Task: estimate the PBEsol on HSE06 geometries result for an aluminum–tantalum defect pair (Al_Zr–Ta_Zr) in m-O2Zr (charge +1, spin 1/2, about C1 symmetry, nucleus: Zr with 7 O at 2.04 to 2.36 Å, 2.36 Å from the atom with the most spin) (remark: a lower, rearranged state exists; the isotropic part lacks core polarization).
Answer: anisotropic component (A∥ − A_iso)/2 of the ⁹¹Zr hyperfine tensor 0.44 MHz